DFT results

Zn4MnO5 (P3m1, #156) (for T = 300 K) was studied in r2SCAN+U, where its κL along a equals 28 W/m-K, its lattice thermal conductivity along [010] equals 28 W/m-K and its κL,c equals 19 W/m-K.

SrO2 (C2/c, #15) (for T = 300 K) was studied in r2SCAN, where its κL along a equals 5.1 W/m-K, its lattice thermal conductivity along [010] equals 5.4 W/m-K and its κL,c equals 5.6 W/m-K.

When Ga2Te3 (α, F-43m) is measured, the thermal conductivity is 0.47 W/(m K) (300 K). Ga2Te3 (I41md, #109) (for T = 300 K) was studied in r2SCAN+rVV10, where its lattice thermal conductivity equals 1.3 W/m-K, its phonon thermal conductivity of the isotopically pure crystal equals 1.3 W/m-K, its polycrystalline lattice thermal conductivity (100 nm grain size) equals 0.88 W/m-K, its lattice contribution to the thermal diffusivity equals 1.2 mm²/s, its volumetric heat capacity at constant volume equals 1.15 MJ/(m³ K) and its heat-capacity-weighted anharmonic phonon linewidth as a percentage of frequency equals 2.2.

Within r2SCAN, Mg2MnAl3S8 (R-3m, #166) (for T = 600 K) (remark: metallic, and in good metals electrons carry most of the heat; the lattice part leaves out scattering by electrons, so may be too high) is found to have a lattice thermal conductivity of 3.2 W/m-K, a phonon thermal conductivity of the isotopically pure crystal of 3.2 W/m-K, a polycrystalline lattice thermal conductivity (100 nm grain size) of 2.5 W/m-K, a lattice contribution to the thermal diffusivity of 1.5 mm²/s, a volumetric heat capacity at constant volume of 2.11 MJ/(m³ K) and a heat-capacity-weighted anharmonic phonon linewidth as a percentage of frequency of 4.6.

Sr2Mg(BO3)2 (C2/m, #12) (for T = 600 K) was studied in r2SCAN, where its lattice thermal conductivity equals 2.4 W/m-K, its phonon thermal conductivity of the isotopically pure crystal equals 2.5 W/m-K, its polycrystalline lattice thermal conductivity (100 nm grain size) equals 2.1 W/m-K, its lattice contribution to the thermal diffusivity equals 0.76 mm²/s, its volumetric heat capacity at constant volume equals 3.17 MJ/(m³ K) and its heat-capacity-weighted anharmonic phonon linewidth as a percentage of frequency equals 4.6.

Sr2NF (R-3m, #166) (for T = 300 K) was studied in r2SCAN, where its lattice thermal conductivity equals 2.5 W/m-K, its phonon thermal conductivity of the isotopically pure crystal equals 2.5 W/m-K, its polycrystalline lattice thermal conductivity (100 nm grain size) equals 2.2 W/m-K, its lattice contribution to the thermal diffusivity equals 1.2 mm²/s, its volumetric heat capacity at constant volume equals 2.01 MJ/(m³ K) and its heat-capacity-weighted anharmonic phonon linewidth as a percentage of frequency equals 5.7.

Within r2SCAN, In2Ga3P3S3 (Pmm2, #25) (for T = 600 K) is found to have a lattice thermal conductivity of 3.0 W/m-K, a phonon thermal conductivity of the isotopically pure crystal of 3.0 W/m-K, a polycrystalline lattice thermal conductivity (100 nm grain size) of 2.3 W/m-K, a lattice contribution to the thermal diffusivity of 1.7 mm²/s, a volumetric heat capacity at constant volume of 1.73 MJ/(m³ K) and a heat-capacity-weighted anharmonic phonon linewidth as a percentage of frequency of 3.5.

Within r2SCAN+U, MgCoF4 (I41md, #109) (for T = 300 K) is found to have a lattice thermal conductivity of 10 W/m-K, a phonon thermal conductivity of the isotopically pure crystal of 10 W/m-K, a polycrystalline lattice thermal conductivity (100 nm grain size) of 7.8 W/m-K, a lattice contribution to the thermal diffusivity of 3.4 mm²/s, a volumetric heat capacity at constant volume of 3.05 MJ/(m³ K) and a heat-capacity-weighted anharmonic phonon linewidth as a percentage of frequency of 1.7.